trigonal SrAg2Se2 (space group #164) | DFT (PBEsol) | hole mass (harmonic mean over directions): 0.163 m_e | shear modulus (Hill average): 17.12 GPa | Young's modulus (Hill average): 46.68 GPa | elastic constant C11: 91.93 GPa | elastic constant C12: 42.82 GPa
trigonal CsPdO6I (space group #149) | DFT-LDA (remark: doubtful) | hole mass (harmonic mean over directions): 5.474 m_e
orthorhombic Ca3SSe2 (space group #71) | r2SCAN-L | hole mass (harmonic mean over directions): 0.516 m_e
monoclinic Mg3CdHg2S6 (space group #12) | PBEsol+D3(BJ) | hole mass (harmonic mean over directions): 0.991 m_e